crystal  space group  theory  rigidity modulus [GPa]  E [GPa]
hexagonal gallium monosulfide  -  r2SCAN+D4  22  54
sodium praseodymium tin selenide (NaPrSnSe3)  #44  r2SCAN+rVV10  24  62
(NO)(BF4)  Pnma  r2SCAN+rVV10  8  22
rubidium barium tin telluride (Rb2BaSnTe4)  #121  r2SCAN+rVV10  4  12
scandium nitride (Sc6N5)  #12  r²SCAN  137  325
titanium manganese nickel hydride (Ti3MnNi12H4)  #123  r²SCAN  87  229
HfNbCu intermetallic  #129  r²SCAN  57  152
W2ReC3  P-62c  r²SCAN  304  734
ZrTlCsTe2Se  #14  r²SCAN  4.9  13
Zn2GeTe4  #82  r2SCAN+rVV10  23  57
ZrSn2O6  Cmmm  PBEsol  90  234
strontium titanium tantalum oxide (Sr2TiTaO6)  #225  r2SCAN+rVV10  111  279
BaCeO3 (barium cerium oxide)  #62  r²SCAN  51  134
cesium hafnium oxide (Cs2HfO3)  #63  r²SCAN  21  55
samarium nickel antimonide (Sm3Ni6Sb5)  #174  r²SCAN  40  106
Mg2Sr Laves phase  -  r²SCAN  18  44
AlNiPrCaO6  #146  r²SCAN  70  189
hafnium zirconium aluminum carbide (Hf4ZrAl3C7)  #156  r²SCAN  172  408
strontium calcium cobalt nitride (SrCa2Co3N3)  #65  r²SCAN  57  142
GaVO4 (gallium orthovanadate)  #14  r²SCAN  28  72
Ta2IrAl3 intermetallic  #194  r²SCAN  119  299
Mo2Te3Se  #6  r2SCAN+rVV10  27  67
FeCo3Ni4 intermetallic  #139  r²SCAN  98  255
NbTcB3  Cmcm  r²SCAN  206  505